Calculated properties

Task: estimate the PBEsol ΔSCF on r²SCAN+rVV10 geometries result for a surface Ta atom (bonded to 10 Ta, and to Cl and Si of the adsorbate; 0.1 Å above the adsorbate-free surface's top heavy atom) beside the adsorbed product of the step SiH2Cl* → SiH2* + Cl* (earlier: SiH2Cl2 dissociates at its bond to Cl) on bare Ta(110) slab (0.81 nm⁻² coverage) (remark: its lab check passed, but had no case like this; the product may have lower forms).
Answer: Ta 4f7/2 core-level binding energy relative to E_F (calibrated against one experimental peak) 22.03 eV and tantalum 4f7/2 core-electron binding energy shift (ΔCEBE) from the same level in the substrate 0.47 eV